Simulation summary

a single Cu adatom on Cu(111) with Ir in a quarter of its top layer; transition-state theory on r2SCAN+rVV10 (remark: not checked against measurements; the added element's arrangement is assumed); adatom hop rate per path along the easy diffusion direction at 25 °C: 3.2e+07 s⁻¹; adatom hop rate per path along the easy diffusion direction at 100 °C: 3.1e+08 s⁻¹; adatom hop rate per path along the easy diffusion direction at 250 °C: 4.1e+09 s⁻¹; adatom hop rate per path along the easy diffusion direction at 400 °C: 1.7e+10 s⁻¹
a single Ru adatom on Ru(0001) with In in a quarter of its top layer; transition-state theory on PBEsol (remark: not checked against measurements; the added element's arrangement is assumed); adatom hop rate per path along the easy diffusion direction at 25 °C: 1.3e-12 s⁻¹; adatom hop rate per path along the easy diffusion direction at 100 °C: 1e-07 s⁻¹; adatom hop rate per path along the easy diffusion direction at 250 °C: 0.041 s⁻¹; adatom hop rate per path along the easy diffusion direction at 400 °C: 51 s⁻¹